DFT results

[r²SCAN+rVV10] bismuth telluride Bi16Te23 (space group No. 12): volume = 43.6 Å³ per atom
[r²SCAN+U] AuGe7V16O48 (space group P1): Debye mean of the sound speeds = 4.32 km/s, highest sound speed in any direction = 8.92 km/s, lowest sound speed in any direction = 2.79 km/s, acoustic impedance of a polycrystal = 38.4 MRayl, least lattice thermal conductivity at 300 K by Cahill's model = 1.39 W/(m K)